Calculated properties

rev-vdW-DF2 gives an adsorbed layer of oxygen atoms on the N termination of epsilon-TaN(10-11) (1.12 nm² cell) (remark: the surface itself rearranges; lies above a mixture of thinner and denser layers in rev-vdW-DF2) a Φ at 14.3 adsorbates per nm² of 6.26 eV and a mean net charge per adsorbate from Bader analysis, coverage 14.3 per nm² of -1.03 e.
PBEsol on rescaled r²SCAN geometries predicts that a freestanding [2-1-10]-oriented nanowire, 0.48 nm in diameter, of molybdenum phosphide (MoP) [#187] (4 atoms per repeat, as Mo2P2) (remark: this method missed its lab check on elements' work functions) has an electron work function of 4.44 eV.
r²SCAN+rVV10 predicts that an inhibitor layer of p-toluidine (bound by toluidine → C7H8N* + ½ H2) on bare tungsten(110) (1.48 nm² cell, 0.7 molecules per nm²) has an E_vac − EF of 3.85 eV.
r²SCAN+rVV10 gives a fully strained (unrelaxed in-plane) epitaxial Mo layer on Al(100) (3 monolayers) an E_vac − EF of 4.31 eV, a minimum interatomic distance between the first monolayer and substrate Al of 2.75 Å, an absolute value of the Hirshfeld-projected spin moment per atom, top layer of 0.00 μ_B and a d-band centre of the outermost atomic layer, referenced to the Fermi energy of 0.06 eV.
RPBE on rescaled r²SCAN geometries predicts that a free-standing 1.74 nm thick (112) film of TaP [I41md] (16 atomic layers, unlike faces with the top one Ta-terminated) (remark: this method missed its lab check on elements' work functions) has a work function Φ averaged over both faces of 3.99 eV.
rev-vdW-DF2 predicts that Si-terminated IrSi(011) bearing an OH adlayer (axes b < a < c) (1.57 nm² cell) has a Φ at 0.6 adsorbates per nm² of 4.95 eV, a mean net charge per adsorbate from Bader analysis, coverage 0.6 per nm² of -0.80 e, a Φ at 2.5 adsorbates per nm² of 4.97 eV, a mean net charge per adsorbate from Bader analysis, coverage 2.5 per nm² of -0.79 e, a Φ at 5.1 adsorbates per nm² of 4.98 eV and a mean net charge per adsorbate from Bader analysis, coverage 5.1 per nm² of -0.79 e.
rev-vdW-DF2 gives an adsorbate layer of NH2 on Mo3Si(110) with Si termination (1.35 nm² cell) a Φ at 5.9 adsorbates per nm² of 2.61 eV, a mean net charge per adsorbate from Bader analysis, coverage 5.9 per nm² of -0.74 e, a Φ at 8.9 adsorbates per nm² of 2.66 eV, a mean net charge per adsorbate from Bader analysis, coverage 8.9 per nm² of -0.75 e, a Φ at 10.3 adsorbates per nm² of 2.34 eV and a mean net charge per adsorbate from Bader analysis, coverage 10.3 per nm² of -0.70 e.
rev-vdW-DF2 gives N(CH3)2-covered Al/Ni-terminated NiAl(110) (0.94 nm² cell) (remark: a forced packing, past saturation; may be far too high, as forms that rebuild the surface were set aside) a Φ at 8.5 adsorbates per nm² of 3.29 eV and a mean net charge per adsorbate from Bader analysis, coverage 8.5 per nm² of -0.76 e.
rev-vdW-DF2 gives an adlayer of SiCl on Si-terminated tetragonal WSi2(112) (1.24 nm² cell) (remark: the surface itself rearranges; at best metastable in rev-vdW-DF2) a Φ at 9.6 adsorbates per nm² of 5.66 eV and a mean net charge per adsorbate from Bader analysis, coverage 9.6 per nm² of -0.02 e.
rev-vdW-DF2 predicts that a layer of adsorbed C6H6 on Mo/Si-terminated tetragonal MoSi2(110) (1.25 nm² cell) has a Φ at 3.2 adsorbates per nm² of 3.44 eV and a mean net charge per adsorbate from Bader analysis, coverage 3.2 per nm² of -0.06 e.
rev-vdW-DF2 predicts that an adlayer of atomic Cl on Al/Co-terminated CoAl(110) (0.91 nm² cell) has a Φ at 6.6 adsorbates per nm² of 5.31 eV, a mean net charge per adsorbate from Bader analysis, coverage 6.6 per nm² of -0.68 e, a Φ at 7.7 adsorbates per nm² of 5.37 eV, a mean net charge per adsorbate from Bader analysis, coverage 7.7 per nm² of -0.68 e, a Φ at 8.8 adsorbates per nm² of 5.42 eV and a mean net charge per adsorbate from Bader analysis, coverage 8.8 per nm² of -0.70 e.
rev-vdW-DF2 predicts that an adlayer of SiH3 on Si-terminated C49-TiSi2(021) (axes a < c < b) (1.36 nm² cell) has a Φ at 0.7 adsorbates per nm² of 4.73 eV, a mean net charge per adsorbate from Bader analysis, coverage 0.7 per nm² of -0.12 e, a Φ at 3.7 adsorbates per nm² of 4.45 eV, a mean net charge per adsorbate from Bader analysis, coverage 3.7 per nm² of -0.09 e, a Φ at 5.2 adsorbates per nm² of 4.55 eV and a mean net charge per adsorbate from Bader analysis, coverage 5.2 per nm² of -0.06 e.
rev-vdW-DF2 gives CH3O-covered Co(0001) (0.85 nm² cell) a Φ at 4.7 adsorbates per nm² of 3.36 eV, a mean net charge per adsorbate from Bader analysis, coverage 4.7 per nm² of -0.58 e, a Φ at 5.9 adsorbates per nm² of 3.16 eV, a mean net charge per adsorbate from Bader analysis, coverage 5.9 per nm² of -0.59 e, a Φ at 7.1 adsorbates per nm² of 2.98 eV and a mean net charge per adsorbate from Bader analysis, coverage 7.1 per nm² of -0.59 e.
rev-vdW-DF2 predicts that atomic chlorine adsorbed as a layer on Mo(110) (1.12 nm² cell) has a Φ at 10.7 adsorbates per nm² of 4.54 eV, a mean net charge per adsorbate from Bader analysis, coverage 10.7 per nm² of -0.54 e, a Φ at 11.6 adsorbates per nm² of 4.81 eV, a mean net charge per adsorbate from Bader analysis, coverage 11.6 per nm² of -0.51 e, a Φ at 12.5 adsorbates per nm² of 5.52 eV and a mean net charge per adsorbate from Bader analysis, coverage 12.5 per nm² of -0.49 e.
rev-vdW-DF2 gives NH3-covered Ni/Si-terminated NiSi(111) (1.16 nm² cell) (remark: at best metastable in rev-vdW-DF2) a Φ at 3.5 adsorbates per nm² of 2.31 eV, a mean net charge per adsorbate from Bader analysis, coverage 3.5 per nm² of -0.05 e, a Φ at 4.3 adsorbates per nm² of 2.20 eV, a mean net charge per adsorbate from Bader analysis, coverage 4.3 per nm² of -0.07 e, a Φ at 5.2 adsorbates per nm² of 2.32 eV and a mean net charge per adsorbate from Bader analysis, coverage 5.2 per nm² of -0.09 e.
r2SCAN gives a freestanding [110]-oriented nanowire, 0.81 nm in diameter, of cobalt monosilicide (CoSi) [#198] (30 atoms per repeat, as Co15Si15) (remark: this method missed its lab check on elements' work functions; magnetic here, unlike the bulk, perhaps spuriously) an electron work function of 4.56 eV.